Calculated properties

* Mg7SeSTe5 (space group Cm, No. 8): DFT (LDA) reciprocal of the direction-averaged inverse hole effective mass 0.668 mₑ
* Ce2CoAgIn (space group Pmc2_1, No. 26), -2% biaxial strain in the (100) plane: DFT-PBE cell parameter a 3.848 angstrom, b-axis lattice constant 7.563 angstrom, lattice parameter c 7.716 angstrom, ρ 8.311 g/cc, nearest-neighbor distance averaged over all atoms 2.721 angstrom, shortest Co–neighbor distance in the first coordination shell 2.614 angstrom
* Sr2CoO2I2, free-standing 2D crystal: DFT-PBE density of states within about 0.2 eV of the Fermi energy 0.318 states/eV per atom, degree of spin polarisation around EF -77.39 %, maximum site-projected spin moment 2.326 μB
* InGaN2 (space group P3m1, No. 156): PET-OMat-S+D3(BJ) (machine-learned potential) cell volume per atom 13.6 Å³ per atom
* Hf5Zr3Si8 (space group C2): RPBE calculated bandgap energy 0.00 eV
* TaNbN2 (space group Imm2, No. 44), +1.6% biaxial strain in the (001) plane: DFT-PBE cell volume per atom 11.1 Å³ per atom
* H2ZnSO5 (space group P-1, No. 2), -2.4% biaxial strain in the (100) plane: HSE06@PBE calculated bandgap energy 6.76 eV
* wurtzite MgO (space group P63mc), +2.4% uniaxial strain along [0001]: DFT-PBEsol lowest Γ-point phonon frequency excluding acoustic modes (imaginary reported as negative) 179.1 cm-1